Calculated properties

Task: estimate the r2SCAN result for CaAuIn2 (Cmcm).
Answer: √⟨u_a²⟩ of In at 298 K 0.105 Å, b-axis RMS displacement of In at 298 K 0.105 Å and u_rms,∥c(In, 298 K) 0.091 Å

Task: estimate the r2SCAN result for LaY7O12 (C2/c).
Answer: √⟨u_a²⟩ of O at 298 K 0.077 Å, b-axis RMS displacement of O at 298 K 0.077 Å and u_rms,∥c(O, 298 K) 0.077 Å